Relaxed structures from a DFT study of interstitial C near the interface of nitrided SiO2 on 4H-SiC(11-20)

They can include metastable forms and reference structures, such as a clean host or a free molecule. Learned potentials proposed many of the starting structures, and made any amorphous part.

A periodic cell (C69H4N12O60Si107), relaxed in r2SCAN:
252
Lattice="10.6618 0 0 0 10.0772 0 0.2082 1.0451 27.3764" pbc="T T T"
Si 2.646 0.223 0.545
C 2.771 2.144 0.542
Si 0.982 2.888 0.637
Si 0.719 8.139 0.617
Si 8.047 0.398 0.73
Si 4.674 5.246 0.748
Si 10.013 5.412 0.684
Si 6.358 7.792 0.679
C 6.352 9.664 0.69
N 0.936 9.861 0.708
Si 6.318 2.825 0.784
N 4.825 6.996 0.791
N 7.906 2.144 0.909
N 0.935 4.646 0.887
N 6.291 4.571 0.892
N 9.928 7.186 0.854
C 8.975 4.685 2.124
Si 3.865 7.716 2.051
C 3.619 9.624 2.071
Si 5.402 0.226 2.182
Si 0.074 0.31 2.174
C 5.404 2.09 2.241
C 0.057 2.168 2.151
Si 3.653 2.679 2.187
Si 8.94 2.795 2.184
C 3.711 4.52 2.196
Si 7.203 5.274 2.206
C 2.356 6.807 2.174
C 7.232 7.163 2.185
C 1.268 7.593 2.234
Si 8.964 7.803 2.223
C 8.981 9.707 2.17
Si 1.953 5.093 2.276
Si 2.716 0.182 3.694
Si 8.073 0.253 3.746
C 2.706 2.092 3.709
Si 0.923 2.742 3.744
Si 4.52 5.253 3.743
Si 9.819 5.279 3.747
C 4.556 7.164 3.728
C 6.294 9.676 3.731
C 8.084 2.154 3.757
Si 6.29 2.752 3.765
C 0.933 4.627 3.776
C 6.313 4.647 3.764
C 9.68 7.172 3.839
Si 6.318 7.788 3.751
C 0.903 9.738 3.766
Si 0.713 7.859 3.903
Si 3.597 7.786 5.239
Si 5.388 0.23 5.27
Si 10.699 0.269 5.316
C 0.044 2.146 5.301
C 5.383 2.128 5.288
Si 3.6 2.743 5.264
Si 8.934 2.766 5.308
C 3.603 4.642 5.277
C 8.936 4.648 5.294
Si 1.823 5.282 5.283
Si 7.159 5.275 5.308
C 1.796 7.181 5.274
C 7.123 7.168 5.324
C 3.607 9.672 5.251
C 8.925 9.694 5.303
Si 8.866 7.802 5.355
C 2.713 2.131 6.817
C 8.037 2.138 6.843
Si 0.938 2.766 6.833
Si 6.259 2.758 6.832
C 6.26 4.645 6.838
C 0.94 4.654 6.834
Si 4.482 5.274 6.824
Si 9.823 5.28 6.834
C 4.459 7.17 6.815
C 9.814 7.176 6.85
Si 0.93 7.798 6.84
Si 6.233 7.795 6.835
C 0.934 9.687 6.839
C 6.256 9.685 6.823
Si 2.713 10.312 6.81
Si 8.033 10.324 6.838
C 5.37 2.135 8.365
C 10.705 2.135 8.371
Si 3.595 2.757 8.368
Si 8.926 2.759 8.381
C 3.595 4.646 8.366
C 8.927 4.647 8.372
Si 1.819 5.278 8.37
Si 7.15 5.28 8.371
C 1.819 7.173 8.367
C 7.146 7.174 8.361
Si 3.592 7.797 8.363
Si 8.925 7.798 8.379
C 3.595 9.687 8.361
C 8.93 9.688 8.374
Si 5.372 10.32 8.359
Si 10.708 10.319 8.385
C 2.702 2.134 9.918
C 8.033 2.135 9.923
Si 0.922 2.754 9.915
Si 6.255 2.762 9.901
C 0.927 4.643 9.908
C 6.261 4.65 9.909
Si 4.487 5.279 9.902
Si 9.812 5.274 9.913
C 4.493 7.177 9.904
C 9.823 7.17 9.907
Si 0.939 7.794 9.905
Si 6.27 7.8 9.898
C 0.935 9.684 9.934
C 6.265 9.688 9.891
Si 2.711 10.315 9.914
Si 8.043 10.318 9.914
C 5.372 2.146 11.433
C 3.608 4.656 11.442
Si 1.822 5.266 11.439
Si 7.14 5.285 11.448
C 1.837 7.174 11.426
C 7.165 7.181 11.427
Si 8.952 7.798 11.441
Si 5.388 10.322 11.423
C 10.695 2.128 11.453
Si 8.91 2.745 11.475
Si 3.583 2.763 11.463
C 8.913 4.639 11.458
Si 3.618 7.798 11.452
C 3.6 9.695 11.462
C 8.93 9.69 11.456
Si 10.708 10.308 11.488
C 2.658 2.143 13.047
Si 0.882 2.72 13.022
Si 6.242 2.769 12.99
C 0.922 4.624 12.987
C 6.255 4.659 13.027
Si 4.471 5.288 13.004
Si 9.835 5.282 12.969
C 4.542 7.171 13.018
C 9.878 7.169 12.972
Si 0.986 7.787 12.985
Si 6.308 7.796 12.986
C 6.284 9.691 12.964
Si 2.698 10.335 13.014
Si 8.062 10.297 13.025
C 8.01 2.124 13.053
C 0.943 9.675 13.089
N 10.567 2.003 14.338
N 5.216 2.14 14.267
N 3.482 4.624 14.321
N 2.006 7.104 14.251
N 7.312 7.136 14.287
Si 1.872 5.369 14.421
N 9.003 9.578 14.364
Si 5.341 10.454 14.384
Si 8.983 2.763 14.55
Si 3.635 2.871 14.476
Si 7.233 5.376 14.475
Si 3.583 7.819 14.484
Si 8.926 7.815 14.451
C 3.643 9.684 14.492
C 8.989 4.666 14.554
Si 10.594 10.327 14.578
H 3.131 10.039 15.396
O 6.347 10.117 15.593
O 0.907 5.153 15.74
H 8.404 2.27 15.818
O 6.464 4.918 15.822
O 9.631 7.107 15.763
Si 9.966 5.496 15.927
O 4.192 7.309 15.903
O 3.139 2.515 16.005
O 0.449 9.893 16.093
O 4.159 4.675 17.134
Si 5.741 5.039 17.243
Si 6.397 10.007 17.174
Si 3.335 3.317 17.419
O 9.518 5.043 17.417
Si 4.639 7.585 17.428
O 5.136 9.109 17.628
O 7.776 9.324 17.6
Si 0.543 9.974 17.727
O 6.413 1.401 17.793
O 5.84 6.557 17.777
O 0.392 1.448 18.126
O 1.899 3.587 18.077
O 6.405 3.989 18.27
O 1.97 9.451 18.288
O 3.414 7.326 18.449
O 4.217 2.495 18.515
O 10.09 9.145 18.579
Si 5.825 2.553 18.73
Si 0.949 2.667 19.011
Si 9.866 5.019 18.994
Si 8.535 9.276 19.019
O 0.423 6.054 19.294
Si 2.758 8.499 19.345
O 10.329 3.54 19.455
O 7.906 8.017 19.811
O 8.62 5.483 19.931
O 8.27 10.585 19.949
O 3.978 9.261 20.08
O 6.295 2.308 20.242
O 1.842 2.159 20.255
O 1.795 7.9 20.501
Si 0.671 6.775 20.728
Si 8.447 6.861 20.791
Si 7.212 1.191 20.976
O 9.92 7.388 21.246
Si 4.583 9.743 21.494
O 6.166 10.122 21.479
Si 2.385 1.833 21.724
O 3.758 1.006 21.83
O 1.067 5.672 21.853
O 8.064 1.951 22.13
O 7.482 6.642 22.061
O 1.188 1 22.444
O 2.719 3.162 22.594
O 9.736 4.066 22.621
O 4.33 8.566 22.573
O 7.05 4.226 22.944
Si 8.362 3.269 23.033
Si 0.234 5.111 23.129
Si 6.876 5.797 23.32
O 5.335 6.292 23.597
O 10.225 6.313 23.938
Si 4.948 7.863 23.889
Si 1.069 10.859 24.039
O 6.388 8.522 24.137
Si 2.394 3.386 24.164
O 1.275 4.531 24.212
O 10.194 10.742 24.448
O 1.956 9.591 24.462
O 8.623 2.801 24.572
O 7.74 5.98 24.69
O 1.724 2.056 24.791
O 8.977 8.251 24.907
O 7.625 10.518 24.95
O 3.676 3.736 25.065
Si 9.169 6.652 25.087
Si 8.938 1.344 25.183
O 3.983 8.191 25.167
Si 7.538 8.93 25.16
Si 2.847 9.198 25.751
Si 4.101 3.989 26.602
O 9.645 6.156 26.556
O 7.195 8.402 26.64
O 3.409 10.516 26.577
O 9.185 1.292 26.773
O 5.646 3.453 26.83
H 0.44 3.627 26.783
O 4.188 5.617 26.804
O 1.793 8.516 26.79
H 6.019 11.04 27.171

A periodic cell (C69H4N12O60Si107, charge +1, net moment 1 μB), relaxed in r2SCAN:
252
Lattice="10.6618 0 0 0 10.0772 0 0.2082 1.0451 27.3764" pbc="T T T"
Si 2.616 0.244 0.515
C 2.727 2.177 0.523
Si 0.958 2.899 0.614
Si 8.038 0.405 0.705
Si 9.977 5.377 0.654
Si 6.227 7.822 0.692
Si 0.926 7.862 0.703
C 6.328 9.688 0.68
Si 6.28 2.859 0.765
N 0.907 4.654 0.844
Si 4.61 5.306 0.801
N 10.029 7.135 0.842
N 1.009 9.624 0.812
N 7.865 2.154 0.9
N 6.228 4.617 0.899
N 4.64 7.075 0.959
Si 3.514 7.919 2.011
C 3.592 9.767 2.044
Si 0.091 0.245 2.149
C 0.065 2.13 2.118
C 8.975 4.652 2.11
C 7.299 7.147 2.083
Si 9.037 7.795 2.131
C 8.985 9.692 2.135
Si 5.388 0.262 2.159
C 5.367 2.134 2.229
Si 3.593 2.729 2.179
Si 8.937 2.763 2.162
C 3.616 4.633 2.236
Si 1.842 5.274 2.2
Si 7.215 5.251 2.184
C 1.836 7.16 2.178
Si 2.71 0.243 3.693
Si 8.104 0.223 3.721
C 2.701 2.126 3.716
C 8.109 2.103 3.74
Si 0.928 2.754 3.716
C 0.953 4.65 3.742
Si 9.839 5.273 3.72
C 9.835 7.177 3.73
Si 0.941 7.796 3.746
Si 6.559 7.785 3.675
C 6.29 9.65 3.703
C 0.946 9.684 3.727
Si 6.326 2.686 3.753
C 6.391 4.54 3.753
Si 4.6 5.021 3.798
C 5.012 6.806 3.798
C 3.961 7.587 3.757
Si 0.07 0.236 5.284
Si 5.398 0.21 5.274
C 0.069 2.127 5.272
C 5.392 2.104 5.276
Si 3.599 2.715 5.287
Si 8.957 2.741 5.29
C 3.605 4.608 5.304
C 8.969 4.632 5.272
Si 7.198 5.242 5.294
Si 1.82 5.259 5.295
C 7.23 7.15 5.285
C 1.729 7.158 5.334
Si 8.991 7.788 5.299
C 3.584 9.742 5.288
C 8.957 9.671 5.276
Si 3.407 7.893 5.462
C 2.711 2.14 6.838
C 8.052 2.127 6.823
Si 6.272 2.746 6.823
Si 0.936 2.755 6.831
C 0.946 4.637 6.833
C 6.274 4.644 6.82
Si 4.494 5.27 6.829
Si 9.833 5.265 6.832
C 4.474 7.177 6.811
Si 6.272 7.791 6.801
C 0.936 9.683 6.839
C 6.277 9.672 6.807
Si 8.057 10.309 6.821
Si 2.701 0.267 6.856
C 9.811 7.159 6.85
Si 0.895 7.793 6.876
C 7.144 7.166 8.343
C 5.38 2.131 8.352
C 10.708 2.129 8.364
Si 3.606 2.762 8.381
Si 8.931 2.751 8.377
C 8.934 4.638 8.361
C 3.608 4.65 8.366
Si 1.828 5.272 8.375
Si 7.158 5.273 8.367
C 1.83 7.169 8.369
Si 3.604 7.797 8.392
Si 8.92 7.79 8.375
C 3.604 9.686 8.368
C 8.933 9.679 8.363
Si 5.385 10.314 8.356
Si 10.707 10.315 8.388
C 2.709 2.134 9.918
C 8.039 2.13 9.913
Si 0.927 2.75 9.915
Si 6.263 2.758 9.898
C 0.934 4.639 9.902
C 6.269 4.646 9.899
Si 4.495 5.277 9.909
Si 9.817 5.269 9.91
C 4.502 7.174 9.912
C 9.826 7.165 9.895
Si 0.944 7.791 9.911
Si 6.276 7.797 9.894
C 0.94 9.681 9.929
C 6.271 9.684 9.882
Si 2.716 10.315 9.926
Si 8.048 10.314 9.91
C 5.377 2.144 11.424
C 10.7 2.126 11.447
C 8.919 4.636 11.45
C 3.614 4.654 11.44
Si 1.827 5.264 11.441
Si 7.146 5.282 11.445
C 1.841 7.171 11.424
C 7.17 7.178 11.417
Si 8.957 7.796 11.437
C 8.934 9.688 11.446
Si 5.392 10.32 11.422
Si 8.915 2.742 11.472
Si 3.588 2.762 11.468
Si 3.621 7.797 11.463
C 3.605 9.693 11.463
Si 10.711 10.306 11.488
C 2.662 2.143 13.044
C 8.014 2.123 13.044
Si 0.886 2.72 13.021
Si 6.247 2.769 12.986
C 0.926 4.623 12.982
C 6.261 4.658 13.017
Si 4.477 5.288 13.006
Si 9.839 5.28 12.967
C 4.546 7.17 13.02
C 9.881 7.168 12.963
Si 0.988 7.787 12.986
Si 6.312 7.795 12.982
C 6.287 9.689 12.955
Si 2.7 10.336 13.018
Si 8.063 10.296 13.02
C 0.945 9.675 13.083
N 2.009 7.104 14.245
N 10.568 2.002 14.329
N 5.219 2.139 14.257
N 3.486 4.624 14.315
N 7.317 7.136 14.276
Si 1.877 5.369 14.421
Si 8.929 7.815 14.446
N 9.004 9.577 14.351
Si 5.344 10.454 14.38
Si 8.985 2.764 14.546
Si 3.64 2.872 14.479
C 8.992 4.666 14.549
Si 7.236 5.376 14.47
Si 3.584 7.82 14.491
C 3.646 9.685 14.49
Si 10.592 10.327 14.573
H 3.138 10.04 15.398
O 6.352 10.114 15.583
O 0.911 5.15 15.733
H 8.402 2.266 15.811
O 6.452 4.921 15.805
O 9.637 7.107 15.752
Si 9.971 5.496 15.924
O 4.182 7.313 15.911
O 3.144 2.517 16.003
O 0.438 9.892 16.082
O 4.153 4.681 17.128
Si 5.736 5.045 17.233
Si 6.397 10.013 17.167
Si 3.333 3.32 17.42
O 9.525 5.043 17.41
Si 4.641 7.59 17.435
O 5.138 9.116 17.623
O 7.779 9.332 17.586
Si 0.531 9.968 17.718
O 6.411 1.409 17.777
O 5.846 6.562 17.765
O 0.388 1.441 18.122
O 1.893 3.581 18.073
O 6.409 3.995 18.251
O 1.959 9.431 18.254
O 4.219 2.503 18.514
O 3.43 7.33 18.47
O 10.083 9.137 18.573
Si 5.828 2.562 18.717
Si 0.942 2.661 19.005
Si 9.866 5.016 18.99
Si 8.529 9.275 19.01
O 0.425 6.045 19.304
Si 2.744 8.509 19.335
O 10.32 3.533 19.449
O 7.885 8.018 19.794
O 8.612 5.483 19.912
O 8.269 10.584 19.941
O 3.937 9.328 20.053
O 6.308 2.328 20.226
O 1.829 2.159 20.258
O 1.782 7.913 20.495
Si 0.658 6.789 20.728
Si 8.431 6.86 20.766
Si 7.21 1.2 20.957
O 9.898 7.398 21.23
Si 4.562 9.783 21.464
O 6.147 10.144 21.452
Si 2.362 1.847 21.731
O 3.746 1.038 21.853
O 1.039 5.707 21.883
O 7.467 6.621 22.035
O 8.058 1.952 22.122
O 1.17 1.005 22.454
O 4.309 8.58 22.519
O 2.663 3.183 22.607
O 9.679 4.116 22.633
O 7.001 4.21 22.943
Si 8.328 3.273 23.026
Si 0.18 5.156 23.141
Si 6.843 5.788 23.287
O 5.31 6.305 23.56
Si 4.962 7.887 23.814
O 10.183 6.369 23.958
O 6.42 8.534 24.021
Si 1.036 10.863 24.044
Si 2.325 3.41 24.17
O 1.196 4.543 24.234
O 10.155 10.719 24.437
O 1.925 9.598 24.484
O 8.594 2.787 24.561
O 7.693 5.98 24.669
O 1.681 2.066 24.809
O 7.575 10.518 25.028
O 3.605 3.799 25.068
Si 9.104 6.649 25.102
O 4.046 8.251 25.121
O 8.897 8.252 25.077
Si 8.91 1.334 25.178
Si 7.439 8.927 25.18
Si 2.876 9.199 25.717
Si 4.054 4.049 26.59
O 9.556 6.1 26.567
O 6.865 8.387 26.594
O 3.403 10.525 26.573
O 9.196 1.326 26.769
O 5.599 3.508 26.816
H 0.407 3.634 26.766
O 1.933 8.391 26.765
O 4.129 5.673 26.858
H 6.002 11.068 27.157

A periodic cell (C69H4N12O60Si107, charge +1, net moment 1 μB), relaxed in r2SCAN:
252
Lattice="10.6618 0 0 0 10.0772 0 0.2082 1.0451 27.3764" pbc="T T T"
Si 2.621 0.198 0.578
C 2.7 2.151 0.556
Si 0.927 2.882 0.639
Si 9.897 5.421 0.614
Si 7.996 0.424 0.699
Si 4.556 5.309 0.743
Si 6.181 7.844 0.675
Si 0.894 7.921 0.703
C 6.284 9.716 0.685
Si 6.237 2.867 0.762
N 0.846 4.667 0.751
N 0.972 9.671 0.82
N 7.829 2.17 0.897
N 6.151 4.62 0.859
N 4.61 7.057 0.877
N 9.989 7.166 0.88
Si 1.855 5.446 1.945
C 8.829 4.683 2.027
Si 7.091 5.305 2.142
C 7.174 7.193 2.125
C 1.89 7.27 2.12
Si 8.94 7.842 2.143
C 3.621 9.686 2.109
C 8.941 9.731 2.138
Si 0.054 0.248 2.165
Si 5.37 0.29 2.19
C 0.032 2.155 2.175
C 5.327 2.174 2.239
Si 3.551 2.756 2.195
Si 8.877 2.791 2.17
C 3.529 4.674 2.211
Si 3.661 7.804 2.171
C 0.651 5.066 3.293
Si 9.557 5.381 3.61
Si 2.74 0.176 3.712
Si 8.057 0.254 3.731
C 2.73 2.067 3.741
C 8.052 2.158 3.746
C 6.27 4.672 3.737
C 4.502 7.19 3.744
C 9.767 7.241 3.724
Si 0.948 7.76 3.722
Si 6.287 7.808 3.72
C 0.933 9.67 3.742
C 6.278 9.699 3.719
Si 0.921 2.49 3.826
Si 6.258 2.776 3.759
Si 4.484 5.295 3.758
C 1.2 4.264 4.175
C 8.949 4.647 5.234
Si 5.404 0.232 5.28
C 5.401 2.125 5.296
Si 3.631 2.729 5.301
Si 8.931 2.744 5.291
C 3.72 4.626 5.341
Si 7.151 5.279 5.29
C 1.852 7.129 5.273
C 7.159 7.171 5.268
Si 3.634 7.789 5.293
Si 8.921 7.808 5.294
C 3.622 9.669 5.272
C 8.922 9.678 5.28
Si 0.042 10.246 5.321
C 10.677 2.038 5.355
Si 2.004 5.262 5.485
C 2.727 2.118 6.831
C 8.057 2.134 6.836
Si 6.285 2.751 6.841
C 6.32 4.639 6.846
Si 9.845 5.279 6.806
C 4.515 7.164 6.835
C 9.839 7.167 6.808
Si 0.959 7.77 6.831
Si 6.287 7.795 6.825
C 0.96 9.649 6.842
C 6.283 9.681 6.818
Si 2.731 10.297 6.828
Si 8.058 10.316 6.833
Si 0.947 2.721 6.859
C 0.958 4.621 6.881
Si 4.565 5.271 6.875
C 7.185 7.166 8.35
C 0.065 2.112 8.386
C 5.393 2.128 8.364
Si 3.619 2.746 8.386
Si 8.953 2.748 8.382
C 3.631 4.636 8.38
C 8.97 4.638 8.353
Si 1.852 5.263 8.417
Si 7.198 5.273 8.379
C 1.851 7.153 8.361
Si 3.627 7.788 8.38
Si 8.958 7.788 8.364
C 3.619 9.677 8.367
C 8.954 9.676 8.362
Si 0.069 10.296 8.393
Si 5.397 10.311 8.363
C 2.727 2.124 9.925
C 8.058 2.127 9.916
Si 0.947 2.738 9.931
Si 6.282 2.754 9.905
C 0.956 4.627 9.927
C 6.296 4.643 9.905
Si 4.521 5.271 9.921
Si 9.844 5.265 9.911
C 4.524 7.168 9.912
C 9.853 7.16 9.891
Si 0.969 7.783 9.907
Si 6.301 7.792 9.896
C 0.961 9.67 9.934
C 6.291 9.68 9.886
Si 2.736 10.305 9.925
Si 8.069 10.309 9.911
C 5.397 2.139 11.431
C 3.637 4.647 11.449
C 8.941 4.631 11.45
C 1.865 7.164 11.424
C 7.192 7.174 11.421
Si 8.979 7.79 11.435
C 8.953 9.682 11.447
Si 5.412 10.315 11.425
C 10.718 2.117 11.458
Si 8.935 2.737 11.476
Si 3.609 2.755 11.474
Si 1.852 5.258 11.457
Si 7.169 5.278 11.451
Si 3.645 7.79 11.464
C 3.625 9.687 11.464
Si 10.731 10.297 11.492
C 2.681 2.137 13.049
C 8.034 2.118 13.048
Si 0.905 2.713 13.03
Si 6.266 2.764 12.992
C 0.946 4.616 12.993
C 6.282 4.653 13.024
Si 4.498 5.283 13.014
Si 9.859 5.275 12.969
C 4.567 7.165 13.024
C 9.902 7.162 12.962
Si 1.009 7.781 12.986
Si 6.333 7.791 12.985
C 6.306 9.685 12.958
Si 2.718 10.33 13.019
Si 8.082 10.291 13.021
C 0.964 9.668 13.086
N 2.029 7.098 14.247
N 10.587 1.997 14.336
N 5.238 2.135 14.263
N 3.506 4.619 14.322
N 7.338 7.131 14.279
Si 1.896 5.364 14.429
Si 8.949 7.811 14.446
N 9.022 9.571 14.351
Si 5.36 10.449 14.381
Si 3.658 2.867 14.483
Si 7.255 5.372 14.477
Si 3.604 7.816 14.493
C 3.663 9.68 14.491
Si 9.004 2.759 14.551
C 9.011 4.661 14.55
Si 10.61 10.321 14.575
H 3.155 10.036 15.399
O 6.366 10.108 15.584
O 0.929 5.149 15.741
H 8.418 2.263 15.815
O 6.469 4.923 15.813
O 9.658 7.104 15.752
Si 9.989 5.493 15.925
O 4.198 7.313 15.916
O 3.155 2.513 16.005
O 0.449 9.882 16.084
O 4.162 4.679 17.128
Si 5.746 5.044 17.237
Si 6.409 10.016 17.169
Si 3.339 3.321 17.421
O 9.529 5.039 17.406
Si 4.653 7.591 17.442
O 5.156 9.114 17.631
O 7.798 9.349 17.582
Si 0.537 9.971 17.718
O 6.412 1.413 17.774
O 5.853 6.559 17.775
O 0.387 1.447 18.109
O 1.897 3.584 18.07
O 6.413 3.994 18.258
O 1.966 9.44 18.254
O 4.22 2.504 18.518
O 3.436 7.337 18.472
O 10.092 9.145 18.584
Si 5.829 2.562 18.72
Si 0.942 2.664 18.998
Si 9.864 5.016 18.987
Si 8.535 9.281 19.012
O 0.419 6.051 19.296
Si 2.746 8.515 19.336
O 10.322 3.536 19.447
O 7.881 8.017 19.775
O 8.607 5.481 19.905
O 8.263 10.579 19.954
O 3.935 9.335 20.057
O 1.823 2.153 20.249
O 6.302 2.322 20.23
O 1.776 7.919 20.489
Si 0.65 6.796 20.72
Si 8.42 6.861 20.753
Si 7.2 1.196 20.968
O 9.887 7.399 21.221
Si 4.546 9.79 21.473
O 6.134 10.146 21.469
Si 2.34 1.846 21.729
O 3.728 1.046 21.858
O 1.033 5.712 21.872
O 7.438 6.634 22.01
O 8.049 1.956 22.127
O 1.142 1.007 22.445
O 4.271 8.589 22.524
O 2.627 3.185 22.605
O 9.67 4.123 22.624
O 6.986 4.22 22.921
Si 8.315 3.286 23.019
Si 10.831 5.166 23.13
Si 6.812 5.799 23.259
O 5.279 6.311 23.541
Si 4.914 7.887 23.819
O 10.162 6.385 23.928
O 6.36 8.551 24.041
Si 1.002 10.869 24.036
Si 2.288 3.41 24.167
O 1.183 4.568 24.233
O 10.121 10.721 24.431
O 1.917 9.624 24.472
O 8.582 2.811 24.558
O 7.661 6.001 24.637
O 1.618 2.082 24.804
Si 9.069 6.685 25.05
O 8.866 8.285 25
O 7.539 10.549 25.001
O 3.574 3.755 25.073
O 3.989 8.227 25.127
Si 8.881 1.351 25.168
Si 7.412 8.959 25.161
Si 2.833 9.198 25.724
O 9.499 6.156 26.525
Si 4.012 4.01 26.595
O 6.91 8.422 26.601
O 3.372 10.503 26.605
O 1.827 8.414 26.734
O 9.155 1.334 26.763
O 5.561 3.49 26.818
H 0.343 3.573 26.827
O 4.052 5.64 26.833
H 5.953 1.037 27.172
